Simulation summary

Q: What does DFT (r2SCAN) give for AuO (space group P21/c)?
A: The calculated electronic band gap is 0.30 eV.

Task: estimate the r2SCAN+rVV10 result for H1 Po1 Rb1 (space group Amm2, orthorhombic).
Answer: mean Bader effective charge Q_B of Rb 0.78 e, mean Bader effective charge Q_B of H -0.03 e and mean Bader effective charge Q_B of Po -0.74 e

Task: estimate the DFT (r2SCAN) result for Ir6 Nb1 Ti5 (space group Immm, orthorhombic).
Answer: color coordinate L* 81, CIELAB a* (+ red, − green) -1, b* 1 and C* 1

Q: What does r2SCAN+U+rVV10 give for Cs1 Fe1 I4 (space group P2_1/c, monoclinic)?
A: The m_e* (DOS) is 7.1 mₑ, the effective DOS N_c (T = 300 K) is 4.8e+20 cm^-3, the gap to the next-higher conduction band in the same spin channel is 0.00 eV, the effective mass of holes is 2.5 mₑ, the DOS effective mass m*_DOS (holes) is 4.3 mₑ and the VB effective density of states at 300 K is 2.2e+20 cm^-3.

Task: estimate the DFT (r2SCAN) result for Pd1 Tc3 (space group P6_3/mmc, hexagonal).
Answer: reflectance at 450 nm 68 %, reflectance at 550 nm 67 %, reflectance at 633 nm 67 % and reflectance at 650 nm 66 %

Task: estimate the DFT (r2SCAN) result for Co2 La8 N1 (space group C2/m, monoclinic).
Answer: Curie temperature T_C 102 K, magnetic transition temperature (MFA) 128 K, Weiss temperature 61 K and magnon bandwidth 421 meV

Q: What does DFT (r2SCAN) give for Ag1 C1 K1 O3 (space group Pcca, orthorhombic)?
A: The m_e* (DOS) is 2.3 mₑ, the effective DOS N_c (T = 300 K) is 8.6e+19 cm^-3, the energy separation to the next conduction band is 0.47 eV, the effective mass of holes is 4.4 mₑ, the DOS effective mass m*_DOS (holes) is 7.4 mₑ and the VB effective density of states at 300 K is 5.1e+20 cm^-3.

Q: What does DFT (r2SCAN) give for In4Ga3Sn (space group Pc)?
A: The heat of formation is 0.06 eV atom⁻¹.

Q: What does DFT (r2SCAN) give for O8 Sn3 Zn2 (space group P6_3mc, hexagonal)?
A: The V_zz(Sn) is 10.0 ×10²¹ V/m² and the electric field gradient asymmetry η at the tin nucleus is 0.23.

Q: What does r2SCAN+rVV10 give for Cl10 Gd6 Ni1 (space group P-1, triclinic)?
A: The m_h* (3° from b) is 0.83 mₑ, the hole effective mass at 18° from the normal to the bc plane is 2.5 mₑ and the effective hole mass along a direction tilted 3° from the normal to the a–b plane is 12 mₑ.

Q: What does DFT (r2SCAN) give for Fe5Pd2Pt5 (space group C2/m)?
A: The heat of formation is -0.23 eV atom⁻¹.

Task: estimate the r2SCAN+SOC result for stronalsite (Na2SrAl4Si4O16).
Answer: spin-orbit-induced spin splitting in the valence band 0.00 meV and conduction-band spin splitting 0.00 meV

Q: What does DFT (r2SCAN) give for CsSrRhO3 (space group C2/m)?
A: The electronic density of states at the Fermi level N(E_F) is 0.30 per eV per atom.

Task: estimate the r2SCAN+rVV10 result for C7H6FNO (space group P2_1/c, monoclinic).
Answer: rate of change of the band gap with pressure -214 meV/GPa, calculated change in band gap per unit volumetric strain 2.40 eV, calculated change in the smallest direct energy gap per unit volumetric strain 2.89 eV and bulk modulus of elasticity 11.2 GPa

Q: What does DFT (r2SCAN) give for Pd4 Sn6 Y1 (space group I-42m, tetragonal)?
A: The electronic density of states at the Fermi level N(E_F) is 0.48 per eV per atom.

Task: estimate the DFT (r2SCAN) result for Nb3Ir5 (space group Cmmm).
Answer: V/N 15.4 Å^3/atom

Task: estimate the hybrid DFT (HSE06) result for Bi1 Co1 O5 V1 (space group P-1, triclinic).
Answer: highest Co on-site moment magnitude within atom-centered spheres 2.61 μ_B

Task: estimate the hybrid DFT (HSE06) result for O8 Rb1 S2 Yb1 (space group P2/c, monoclinic).
Answer: calculated minimum direct energy gap 4.33 eV

Q: What does r2SCAN+rVV10 give for Bi2 In3 Mg2 (space group C2/m, monoclinic)?
A: The reflectance at 450 nm is 75 %, the reflectance at 550 nm is 72 %, the reflectance at 633 nm is 68 % and the reflectance at 650 nm is 69 %.

Q: What does DFT (r2SCAN) give for Hf4 S8 Y1 (space group R-3m, rhombohedral)?
A: The B_0 is 65 GPa.

Task: estimate the DFT (r2SCAN) result for Al1 Sc2 Zr1 (space group I4/mmm, tetragonal).
Answer: heat of formation -0.23 eV atom⁻¹

Q: What does DFT (r2SCAN) give for Mg1 Rh6 Zn5 (space group Immm, orthorhombic)?
A: The reflectance dip wavelength is 590 nm and the reflectance at the dip is 44 %.

Task: estimate the DFT (r2SCAN) result for Fe4 Hf1 Pt1 (space group F-43m, cubic).
Answer: heat of formation -0.30 eV atom⁻¹

Task: estimate the DFT (r2SCAN) result for In4 Pd5 Sr2 (space group Fmmm, orthorhombic).
Answer: heat of formation -0.65 eV atom⁻¹